* wurtzite ZnO (space group P6_3mc, #186), vanadium atom occupying a Zn lattice site, charge +1, spin 1, about C3v symmetry, nucleus: Zn with 4 O at 1.95 to 2.02 Å, 3.27 Å from the atom with the most spin, mean of 6 alike: r²SCAN on HSE06 geometries ⁶⁷Zn quadrupolar coupling constant CQ 10.2 MHz, ∫(ρ↑ − ρ↓) dV over the atom's Voronoi cell 0.003 electrons